Computed values

Compound, Symmetry, System, Method, Vacuum work function [eV]
(101)-oriented In3Na surface, C2/m, -, r²SCAN, 3.83
(0001)-oriented SnScO2 surface, R-3m, -, r²SCAN, 2.98
WRh, Pmma, (111) surface, r²SCAN, 4.77
(0001)-oriented Pb4Ba3Ge2 surface, P-3m1, -, r²SCAN, 1.69